Simulation summary

chalcopyrite CdGeP2 (I-42d) was studied in r2SCAN meta-GGA, where its net magnetic moment μ equals 0.00 μ_B/atom.

Within HSE06 hybrid DFT, Ba2AcSbO6 (R-3) is found to have a calculated smallest direct band-gap energy Eg,dir of 5.78 eV, a ρ_calc of 7.18 g cm⁻³ and a formation energy ΔEcp relative to the most competing phases of -34 meV atom⁻¹.

NaCoAsO4 (P21) was studied in GGA-PBE, where its net magnetic moment μ equals 0.00 μ_B/atom.

strontium bismuth antimonide (Sr2BiSb2) (I4/mmm) was studied in r2SCAN meta-GGA, where its ρ_calc equals 5.99 g cm⁻³, its E_coh equals 3.01 eV per atom and its DOS at the Fermi level equals 0.408 per eV per atom.